PET-OMat-S (machine-learned potential) gives As<sub>6</sub>Ga<sub>7</sub>N (No. 146) a bulk modulus of 67 GPa. PBEsol gives AuC<sub>2</sub>STi<sub>4</sub> (No. 187) a bulk modulus of 183 GPa. PBEsol gives KScSeTe (No. 1) a bulk modulus of 37 GPa. PBEsol predicts that Ga<sub>3</sub>GeNi<sub>4</sub> (No. 123) has a bulk modulus of 170 GPa. MACE-MPA-0 (machine-learned potential) gives H<sub>2</sub>SeSr<sub>2</sub> (No. 139) a bulk modulus of 34 GPa. PET-OMat-S (machine-learned potential) predicts that MnPbSr<sub>2</sub>Te<sub>4</sub> (No. 10) has a bulk modulus of 37 GPa. PBEsol gives TaCo5 (Cmmm) a bulk modulus of 247 GPa. PBEsol predicts that C<sub>4</sub>Hf<sub>3</sub>Mo (No. 221) has a bulk modulus of 276 GPa. rVV10 gives HfTiNb2Se8 (C2/m) a bulk modulus of 41 GPa. PBEsol gives Cu<sub>4</sub>S<sub>3</sub>Tl (No. 123) a bulk modulus of 60 GPa. PET-OMat-S (machine-learned potential) predicts that HfScZr<sub>2</sub> (No. 123) has a bulk modulus of 77 GPa. SevenNet-l3i5 (machine-learned potential) gives Al<sub>4</sub>Co<sub>4</sub>GeSi<sub>3</sub> (No. 107) a bulk modulus of 141 GPa. PET-OMAD-S (machine-learned potential) gives Y2PtCu (Amm2) a bulk modulus of 87 GPa. HSE06 predicts that CSi<sub>3</sub>Sn<sub>2</sub> (No. 44) has a bulk modulus of 90 GPa. HSE06 gives Ca<sub>4</sub>GaInIr<sub>2</sub>N<sub>2</sub> (No. 139) a bulk modulus of 82 GPa. PET-OMat-S (machine-learned potential) gives Au<sub>3</sub>RhTa<sub>4</sub> (No. 139) a bulk modulus of 200 GPa. PBEsol gives La2CoNiS6 (R-3) a bulk modulus of 107 GPa. PBEsol gives AgTlGeF6 (P312) a bulk modulus of 26 GPa. HSE06 predicts that HfIn<sub>3</sub>N<sub>4</sub> (No. 221) has a bulk modulus of 186 GPa. GFN1-xTB (tight binding) gives ordered Ga<sub>0.8</sub>Al<sub>0.2</sub>P (No. 82) a bulk modulus of 69 GPa. PET-OMat-S (machine-learned potential) predicts that EuSeSnTe (No. 166) has a bulk modulus of 40 GPa. PET-OMat-S (machine-learned potential) predicts that C<sub>6</sub>MoNbW<sub>4</sub> (No. 187) has a bulk modulus of 351 GPa. PBEsol gives TiMo5Sb2 (P-4m2) a bulk modulus of 224 GPa. SevenNet-l3i5 (machine-learned potential) gives AuGeLa<sub>2</sub> (No. 225) a bulk modulus of 66 GPa.